Calculated properties

compound & theory & remark & result \\
\hline
gas-phase formation of Ru(CH3O)2F3 and HF from Ru(CH3O)F4 and CH3OH by protonolysis & collision-limit rate theory on ωB97M-V//ωB97X-D3(BJ) & this method missed its lab check on rates; no saddle was found, and the real rate may be far lower; a ground state's spin is unsure; needs a change of spin, so may be far slower & log10 of an upper bound on the rate constant in cm³ molecule⁻¹ s⁻¹ (100 °C, quartet path, high-pressure limit) -9.4; log10 of an upper bound on the rate constant in cm³ molecule⁻¹ s⁻¹ (200 °C, quartet path, high-pressure limit) -9.4; log10 of an upper bound on the rate constant in cm³ molecule⁻¹ s⁻¹ (300 °C, quartet path, high-pressure limit) -9.4; log10 of an upper bound on the rate constant in cm³ molecule⁻¹ s⁻¹ (400 °C, quartet path, high-pressure limit) -9.5 \\
exchange reaction Zr(CH3)2Cl2(g) + Al(CH3)3(g) → Zr(CH3)3Cl(g) + Al(CH3)2Cl(g) & collision-limit rate theory on PW6B95-D3(BJ)//ωB97X-D3(BJ) & not checked against measurements; no saddle was found, and the real rate may be far lower & log10 of an upper limit on the rate constant (cm³ molecule⁻¹ s⁻¹) at 100 °C in the high-pressure limit -14.1; log10 of an upper limit on the rate constant (cm³ molecule⁻¹ s⁻¹) at 200 °C in the high-pressure limit -12.9; log10 of an upper limit on the rate constant (cm³ molecule⁻¹ s⁻¹) at 300 °C in the high-pressure limit -12.1; log10 of an upper limit on the rate constant (cm³ molecule⁻¹ s⁻¹) at 400 °C in the high-pressure limit -11.6 \\
gas-phase formation of Mo(CH3O)3Cl and HCl from Mo(CH3O)2Cl2 and CH3OH by protonolysis & collision-limit rate theory on ωB97M-V//ωB97X-D3(BJ) & this method missed its lab check on rates; no saddle was found, and the real rate may be far lower & log10 of an upper limit on the rate constant (cm³ molecule⁻¹ s⁻¹) at 100 °C in the high-pressure limit -13.8; log10 of an upper limit on the rate constant (cm³ molecule⁻¹ s⁻¹) at 200 °C in the high-pressure limit -13.1; log10 of an upper limit on the rate constant (cm³ molecule⁻¹ s⁻¹) at 300 °C in the high-pressure limit -12.7; log10 of an upper limit on the rate constant (cm³ molecule⁻¹ s⁻¹) at 400 °C in the high-pressure limit -12.4 \\
gas-phase formation of Rh(CH3O)2Cl and HCl from Rh(CH3O)Cl2 and CH3OH by protonolysis & collision-limit rate theory on r2SCAN-D4//ωB97X-D3(BJ) & the same calculation in ωB97M-V missed its lab check on rates; no saddle was found, and the real rate may be far lower & log10 of an upper limit on the rate constant (cm³ molecule⁻¹ s⁻¹) at 100 °C in the high-pressure limit -13.5; log10 of an upper limit on the rate constant (cm³ molecule⁻¹ s⁻¹) at 200 °C in the high-pressure limit -12.8; log10 of an upper limit on the rate constant (cm³ molecule⁻¹ s⁻¹) at 300 °C in the high-pressure limit -12.4; log10 of an upper limit on the rate constant (cm³ molecule⁻¹ s⁻¹) at 400 °C in the high-pressure limit -12.1 \\
gas-phase formation of ScClI2 and HCl from ScCl2I and HI by protonolysis & collision-limit rate theory on ωB97M-V//ωB97X-D3(BJ) & this method missed its lab check on rates; no saddle was found, and the real rate may be far lower & log10 of an upper limit on the rate constant (cm³ molecule⁻¹ s⁻¹) at 100 °C in the high-pressure limit -11.6; log10 of an upper limit on the rate constant (cm³ molecule⁻¹ s⁻¹) at 200 °C in the high-pressure limit -11.1; log10 of an upper limit on the rate constant (cm³ molecule⁻¹ s⁻¹) at 300 °C in the high-pressure limit -10.9; log10 of an upper limit on the rate constant (cm³ molecule⁻¹ s⁻¹) at 400 °C in the high-pressure limit -10.7 \\
exchange reaction TiH2Br2(g) + SiH4(g) → TiH3Br(g) + SiH3Br(g) & collision-limit rate theory on PW6B95-D3(BJ)//ωB97X-D3(BJ) & not checked against measurements; no saddle was found, and the real rate may be far lower; the pair may lose H2 instead & log10 of an upper limit on the rate constant (cm³ molecule⁻¹ s⁻¹) at 100 °C in the high-pressure limit -26.7; log10 of an upper limit on the rate constant (cm³ molecule⁻¹ s⁻¹) at 200 °C in the high-pressure limit -22.8; log10 of an upper limit on the rate constant (cm³ molecule⁻¹ s⁻¹) at 300 °C in the high-pressure limit -20.3; log10 of an upper limit on the rate constant (cm³ molecule⁻¹ s⁻¹) at 400 °C in the high-pressure limit -18.5 \\
gas-phase ligand exchange Hf(N(CH3)2)4 + AlH(CH3)2 → HfH(N(CH3)2)3 + Al(N(CH3)2)(CH3)2 & collision-limit rate theory on PBE0-D3(BJ)//ωB97X-D3(BJ) & not checked against measurements; no saddle was found, and the real rate may be far lower; the pair may be trapped as a complex & log10 of an upper limit on the rate constant (cm³ molecule⁻¹ s⁻¹) at 100 °C in the high-pressure limit -10.3; log10 of an upper limit on the rate constant (cm³ molecule⁻¹ s⁻¹) at 200 °C in the high-pressure limit -10.2; log10 of an upper limit on the rate constant (cm³ molecule⁻¹ s⁻¹) at 300 °C in the high-pressure limit -10.1; log10 of an upper limit on the rate constant (cm³ molecule⁻¹ s⁻¹) at 400 °C in the high-pressure limit -10.0 \\
exchange reaction TaHBr4(g) + BH3(g) → TaH2Br3(g) + BH2Br(g) & collision-limit rate theory on r2SCAN-D4//ωB97X-D3(BJ) & not checked against measurements; no saddle was found, and the real rate may be far lower & log10 of an upper limit on the rate constant (cm³ molecule⁻¹ s⁻¹) at 100 °C in the high-pressure limit -16.0; log10 of an upper limit on the rate constant (cm³ molecule⁻¹ s⁻¹) at 200 °C in the high-pressure limit -14.3; log10 of an upper limit on the rate constant (cm³ molecule⁻¹ s⁻¹) at 300 °C in the high-pressure limit -13.2; log10 of an upper limit on the rate constant (cm³ molecule⁻¹ s⁻¹) at 400 °C in the high-pressure limit -12.5 \\
gas-phase formation of AlH2F and HF from AlHF2 and H2 by protonolysis & collision-limit rate theory on PW6B95-D3(BJ)//ωB97X-D3(BJ) & the same calculation in ωB97M-V missed its lab check on rates; no saddle was found, and the real rate may be far lower & log10 of an upper limit on the rate constant (cm³ molecule⁻¹ s⁻¹) at 100 °C in the high-pressure limit -32.6; log10 of an upper limit on the rate constant (cm³ molecule⁻¹ s⁻¹) at 200 °C in the high-pressure limit -27.4; log10 of an upper limit on the rate constant (cm³ molecule⁻¹ s⁻¹) at 300 °C in the high-pressure limit -24.1; log10 of an upper limit on the rate constant (cm³ molecule⁻¹ s⁻¹) at 400 °C in the high-pressure limit -21.7 \\
exchange reaction TiH2I2(g) + AlH3(g) → TiH3I(g) + AlH2I(g) & collision-limit rate theory on PBE0-D3(BJ)//ωB97X-D3(BJ) & not checked against measurements; no saddle was found, and the real rate may be far lower; the pair may be trapped as a complex & log10 of an upper limit on the rate constant (cm³ molecule⁻¹ s⁻¹) at 100 °C in the high-pressure limit -15.4; log10 of an upper limit on the rate constant (cm³ molecule⁻¹ s⁻¹) at 200 °C in the high-pressure limit -13.9; log10 of an upper limit on the rate constant (cm³ molecule⁻¹ s⁻¹) at 300 °C in the high-pressure limit -13.0; log10 of an upper limit on the rate constant (cm³ molecule⁻¹ s⁻¹) at 400 °C in the high-pressure limit -12.3 \\
the gas-phase ligand exchange Ta((CH3)3CN)(N(CH3)2)3 + AlH(CH3)2 → TaH((CH3)3CN)(N(CH3)2)2 + Al(N(CH3)2)(CH3)2 & collision-limit rate theory on PW6B95-D3(BJ)//ωB97X-D3(BJ) & not checked against measurements; no saddle was found, and the real rate may be far lower; the pair may be trapped as a complex & log10 of an upper limit on the rate constant (cm³ molecule⁻¹ s⁻¹) at 100 °C in the high-pressure limit -9.5; log10 of an upper limit on the rate constant (cm³ molecule⁻¹ s⁻¹) at 200 °C in the high-pressure limit -9.5; log10 of an upper limit on the rate constant (cm³ molecule⁻¹ s⁻¹) at 300 °C in the high-pressure limit -9.5; log10 of an upper limit on the rate constant (cm³ molecule⁻¹ s⁻¹) at 400 °C in the high-pressure limit -9.4 \\
reaction NiCl2 + (CH3)3CNH2 → Ni((CH3)3CNH)Cl + HCl in the gas phase & collision-limit rate theory on ωB97M-V//ωB97X-D3(BJ) & this method missed its lab check on rates; no saddle was found, and the real rate may be far lower; the pair may be trapped as a complex & log10 of an upper limit on the rate constant (cm³ molecule⁻¹ s⁻¹) at 100 °C in the high-pressure limit -18.2; log10 of an upper limit on the rate constant (cm³ molecule⁻¹ s⁻¹) at 200 °C in the high-pressure limit -16.4; log10 of an upper limit on the rate constant (cm³ molecule⁻¹ s⁻¹) at 300 °C in the high-pressure limit -15.2; log10 of an upper limit on the rate constant (cm³ molecule⁻¹ s⁻¹) at 400 °C in the high-pressure limit -14.3 \\
exchange reaction YCl3(g) + Zn(C2H5)2(g) → Y(C2H5)Cl2(g) + Zn(C2H5)Cl(g) & collision-limit rate theory on ωB97M-V//ωB97X-D3(BJ) & not checked against measurements; no saddle was found, and the real rate may be far lower & log10 of an upper limit on the rate constant (cm³ molecule⁻¹ s⁻¹) at 100 °C in the high-pressure limit -17.7; log10 of an upper limit on the rate constant (cm³ molecule⁻¹ s⁻¹) at 200 °C in the high-pressure limit -15.9; log10 of an upper limit on the rate constant (cm³ molecule⁻¹ s⁻¹) at 300 °C in the high-pressure limit -14.6; log10 of an upper limit on the rate constant (cm³ molecule⁻¹ s⁻¹) at 400 °C in the high-pressure limit -13.7 \\
the gas-phase insertion Ti(CH3)2Cp2 + SiH2 → Ti(SiH2CH3)(CH3)Cp2 & collision theory for hard spheres 5 Å across & not checked against measurements; no saddle was found, and the real rate may be far lower; may be far slower at low pressure; a second search found a slower path, over a saddle & log10 of an upper limit on the rate constant (cm³ molecule⁻¹ s⁻¹) at 100 °C in the high-pressure limit -9.4; log10 of an upper limit on the rate constant (cm³ molecule⁻¹ s⁻¹) at 200 °C in the high-pressure limit -9.3; log10 of an upper limit on the rate constant (cm³ molecule⁻¹ s⁻¹) at 300 °C in the high-pressure limit -9.3; log10 of an upper limit on the rate constant (cm³ molecule⁻¹ s⁻¹) at 400 °C in the high-pressure limit -9.2 \\
gas-phase formation of TiH2F2 and HF from TiHF3 and H2 by protonolysis & collision-limit rate theory on r2SCAN-D4//ωB97X-D3(BJ) & the same calculation in ωB97M-V missed its lab check on rates; no saddle was found, and the real rate may be far lower & log10 of an upper limit on the rate constant (cm³ molecule⁻¹ s⁻¹) at 100 °C in the high-pressure limit -39.3; log10 of an upper limit on the rate constant (cm³ molecule⁻¹ s⁻¹) at 200 °C in the high-pressure limit -32.6; log10 of an upper limit on the rate constant (cm³ molecule⁻¹ s⁻¹) at 300 °C in the high-pressure limit -28.3; log10 of an upper limit on the rate constant (cm³ molecule⁻¹ s⁻¹) at 400 °C in the high-pressure limit -25.3 \\
the gas-phase ligand exchange Ni(CH2CHCH2)Cp + Ga(CH3)3 → Ni(CH3)Cp + Ga(CH2CHCH2)(CH3)2 & collision-limit rate theory on ωB97M-V//ωB97X-D3(BJ) & not checked against measurements; no saddle was found, and the real rate may be far lower; part of the path wasn't followed, so the barrier may be higher; one step's saddle wasn't found in DFT; needs a change of spin, so may be far slower & log10 of the upper limit to the high-pressure rate constant (cm³ molecule⁻¹ s⁻¹) for the singlet pathway at 100 °C -21.7; log10 of the upper limit to the high-pressure rate constant (cm³ molecule⁻¹ s⁻¹) for the singlet pathway at 200 °C -18.6; log10 of the upper limit to the high-pressure rate constant (cm³ molecule⁻¹ s⁻¹) for the singlet pathway at 300 °C -16.5; log10 of the upper limit to the high-pressure rate constant (cm³ molecule⁻¹ s⁻¹) for the singlet pathway at 400 °C -15.1 \\